Computed values

| crystal | symmetry | functional | result |
|---|---|---|---|
| Pd5SnAs | P4/mmm | r²SCAN | electron occupation of the 4d subshell per palladium atom 9.3; occupied Pd 4d band center relative to the Fermi level -3.39 eV; electron occupation of the 5s subshell per tin atom 1.4; occupied Sn 5s band center relative to the Fermi level -8.21 eV; electron occupation of the 5p subshell per tin atom 2.5; occupied Sn 5p band center relative to the Fermi level -4.35 eV |
| SrCaSn2Cl8 | P-1 | r2SCAN+rVV10 | electron occupation of the 5s subshell per tin atom 1.9; tin 5s band centre (filled states only, valence band top at zero) -4.18 eV; electron occupation of the 5p subshell per tin atom 1.3; electron occupation of the 3p subshell per chlorine atom 5.6; chlorine 3p band centre (filled states only, valence band top at zero) -2.32 eV |
| CaP3O9 | C2221 | r²SCAN | electron occupation of the 3p subshell per phosphorus atom 1.1; phosphorus 3p band centre (filled states only, valence band top at zero) -5.55 eV; electron occupation of the 2p subshell per oxygen atom 5.0; oxygen 2p band centre (filled states only, valence band top at zero) -2.70 eV |
| Cs2CuCrSe4 | Fddd | r2SCAN+rVV10 | electron occupation of the 5p subshell per cesium atom 6.0; occupied Cs 5p band center relative to the Fermi level -8.37 eV; electron occupation of the 3d subshell per copper atom 9.6; occupied Cu 3d band center relative to the Fermi level -2.45 eV; electron occupation of the 3d subshell per chromium atom 5.0; occupied Cr 3d band center relative to the Fermi level -2.53 eV |
| Nb2Ru5GaB2 | P4/mbm | r²SCAN | electron occupation of the 4d subshell per niobium atom 3.9; occupied Nb 4d band center relative to the Fermi level -2.84 eV; electron occupation of the 4d subshell per ruthenium atom 7.3; occupied Ru 4d band center relative to the Fermi level -2.87 eV; electron occupation of the 4s subshell per gallium atom 1.0; occupied Ga 4s band center relative to the Fermi level -7.41 eV |
| Ta4AlB | P4/mcc | r²SCAN | electron occupation of the 5d subshell per tantalum atom 4.0; occupied Ta 5d band center relative to the Fermi level -2.23 eV; electron occupation of the 3p subshell per aluminum atom 2.4; occupied Al 3p band center relative to the Fermi level -3.16 eV; electron occupation of the 2p subshell per boron atom 2.6; occupied B 2p band center relative to the Fermi level -3.54 eV |
| Zr2RuPdBi2 | I-42d | r²SCAN | electron occupation of the 6s subshell per bismuth atom 1.6; bismuth 6s band centre (filled states only, valence band top at zero) -11.41 eV; electron occupation of the 6p subshell per bismuth atom 3.6; bismuth 6p band centre (filled states only, valence band top at zero) -3.16 eV |
| CaPtBi | F-43m | r2SCAN+rVV10 | electron occupation of the 5d subshell per platinum atom 9.3; occupied Pt 5d band center relative to the Fermi level -2.77 eV; electron occupation of the 6s subshell per bismuth atom 1.8; occupied Bi 6s band center relative to the Fermi level -10.98 eV; electron occupation of the 6p subshell per bismuth atom 3.8; occupied Bi 6p band center relative to the Fermi level -2.63 eV |
| Sc6C2O2N | C2/m | r²SCAN | electron occupation of the 3d subshell per scandium atom 1.6; occupied Sc 3d band center relative to the Fermi level -3.06 eV; electron occupation of the 2p subshell per carbon atom 3.5; occupied C 2p band center relative to the Fermi level -2.46 eV; electron occupation of the 2p subshell per oxygen atom 5.0; occupied O 2p band center relative to the Fermi level -6.01 eV |
| NbVO4 | P2/c | r2SCAN+U | electron occupation of the 4d subshell per niobium atom 2.5; niobium 4d band centre (filled states only, valence band top at zero) -5.34 eV; electron occupation of the 3d subshell per vanadium atom 3.1; vanadium 3d band centre (filled states only, valence band top at zero) -2.19 eV; electron occupation of the 2p subshell per oxygen atom 4.9; oxygen 2p band centre (filled states only, valence band top at zero) -4.10 eV |
| CaYCuZn | P4mm | r²SCAN | electron occupation of the 4d subshell per yttrium atom 2.6; occupied Y 4d band center relative to the Fermi level -1.82 eV; electron occupation of the 3d subshell per copper atom 9.8; occupied Cu 3d band center relative to the Fermi level -3.00 eV; electron occupation of the 3d subshell per zinc atom 10; occupied Zn 3d band center relative to the Fermi level -7.23 eV |
| Mo5B2As | I4/mcm | r²SCAN | electron occupation of the 4p subshell per arsenic atom 3.4; occupied As 4p band center relative to the Fermi level -5.71 eV |
| C18H13BrO2S | P21 | r2SCAN+rVV10 | electron occupation of the 3p subshell per sulfur atom 3.7; sulfur 3p band centre (filled states only, valence band top at zero) -3.50 eV; electron occupation of the 4p subshell per bromine atom 5.0; bromine 4p band centre (filled states only, valence band top at zero) -2.91 eV |
| YRe4Si2 | P42/mnm | r²SCAN | electron occupation of the 4d subshell per yttrium atom 2.2; occupied Y 4d band center relative to the Fermi level -2.87 eV; electron occupation of the 5d subshell per rhenium atom 6.0; occupied Re 5d band center relative to the Fermi level -3.08 eV; electron occupation of the 3p subshell per silicon atom 2.9; occupied Si 3p band center relative to the Fermi level -4.12 eV |
| Hg2Mo2TeO9 | P21/c | r²SCAN | electron occupation of the 5p subshell per tellurium atom 1.8; tellurium 5p band centre (filled states only, valence band top at zero) -4.56 eV; electron occupation of the 2p subshell per oxygen atom 4.8; oxygen 2p band centre (filled states only, valence band top at zero) -3.21 eV |
| NaTlPb2I6 | R3 | r2SCAN+rVV10 | electron occupation of the 5p subshell per iodine atom 5.4; iodine 5p band centre (filled states only, valence band top at zero) -1.55 eV |